crystal & space group & theory & CIELAB lightness L* & color coordinate a* & CIELAB yellow-blue coordinate b* & colour coordinate C* (CIELAB) \\
\hline
BaSrSnGe & Amm2 & r2SCAN & 71 & 4 & -3 & 5 \\
Pd6Si2B & P-62m & r2SCAN & 74 & 0.00 & -7 & 7 \\
1T-TiSeS & P3m1 & r²SCAN+rVV10 & 69 & 10 & 17 & 20 \\
GeSb$_4$Se$_4$ & P-3m1 & r²SCAN+rVV10 & 83 & -2 & 1 & 2 \\
Ba$_2$CmReO$_6$ & Fm-3m & r2SCAN & 47 & -1 & -2 & 3 \\
FeCoRhGa & F-43m & r2SCAN & 82 & -1 & 6 & 6 \\
Rh2AuSi & P4/mmm & r2SCAN & 80 & -1 & 2 & 3 \\
IrBi4 & R-3m & r²SCAN+rVV10 & 76 & 0.00 & 1 & 1 \\